First-principles data

WSeS, As incorporated on the Se sublattice in a sheet, 25% As substitution | DFT (PBE) | theoretical maximum gap around the Fermi energy 1.444 eV | theoretical gap between the highest occupied and lowest unoccupied levels 0.000 eV
ordered Sn$_{0.25}$Si$_{0.75}$O$_2$ [C2], Al incorporated on the Si sublattice (site 1 of 2), on 1 of 6 sublattice sites | DFT (PBEsol) | theoretical maximum gap around the Fermi energy 3.264 eV | theoretical gap between the highest occupied and lowest unoccupied levels 0.000 eV
ordered Mg$_{0.25}$Cd$_{0.25}$Zn$_{0.5}$Te [P$\bar{4}$m2] | DFT (PBEsol) | theoretical maximum gap around the Fermi energy 0.991 eV | theoretical gap between the highest occupied and lowest unoccupied levels 0.991 eV
ordered GaSe$_{0.75}$S$_{0.25}$ [P3m1], neutral S vacancy, cell size N$_{atoms}$ = 32 | vdW-DF-cx | theoretical maximum gap around the Fermi energy 0.376 eV | theoretical gap between the highest occupied and lowest unoccupied levels 0.274 eV
ordered Ge$_{0.2}$Si$_{0.8}$ [C2/m] | DFT-LDA | theoretical maximum gap around the Fermi energy 0.556 eV | theoretical gap between the highest occupied and lowest unoccupied levels 0.556 eV [measured: Ge0.2Si0.8 (alloy, amorphous): optical gap = 1.62 eV (film, hydrogenated (a-Si1-xGex:H), glow discharge)]
Al$_2$O$_3$ [R$\bar{3}$], Ge incorporated on the Al sublattice (site 1 of 3), 6.25% Ge substitution | PBE+D3 | theoretical maximum gap around the Fermi energy 3.631 eV | theoretical gap between the highest occupied and lowest unoccupied levels 0.115 eV [measured: undoped Al2O3 (α, R-3c): band gap = 8.8 eV (300 K)]
I-AuBr [I41/amd] | r2SCAN meta-GGA | theoretical maximum gap around the Fermi energy 2.109 eV | theoretical gap between the highest occupied and lowest unoccupied levels 2.109 eV
wurtzite ZnSe [P63mc], neutral Zn-on-Se antisite, 36-atom cell | DFT (PBE) | theoretical maximum gap around the Fermi energy 1.176 eV | theoretical gap between the highest occupied and lowest unoccupied levels 0.000 eV [measured: undoped ZnSe (wurtzite, P63mc): band gap = 2.8 eV (300 K, direct)]
ZnPb$_3$O$_4$ [P4mm], In incorporated on the Pb sublattice (site 3 of 3), 16.7% In substitution | PBE+D3(BJ) | theoretical maximum gap around the Fermi energy 0.717 eV | theoretical gap between the highest occupied and lowest unoccupied levels 0.121 eV
ordered Sn$_{0.5}$Ge$_{0.5}$Bi$_2$Se$_4$, Pb incorporated on the Bi sublattice (site 3 of 4) in a sheet, 25% Pb substitution | DFT-LDA | theoretical maximum gap around the Fermi energy 0.294 eV | theoretical gap between the highest occupied and lowest unoccupied levels 0.000 eV
cubic perovskite SrTiO$_3$, Ga incorporated on the Ti sublattice, on 1 of 8 sublattice sites | r2SCAN+D3(BJ)-ATM | theoretical maximum gap around the Fermi energy 2.328 eV | theoretical gap between the highest occupied and lowest unoccupied levels 0.000 eV [measured: undoped SrTiO3 (cubic perovskite, Pm-3m): band gap = 3.2 eV]
ordered In$_{0.4}$Ga$_{0.2}$Al$_{0.4}$P [Cm] | vdW-DF-cx | theoretical maximum gap around the Fermi energy 1.539 eV | theoretical gap between the highest occupied and lowest unoccupied levels 1.539 eV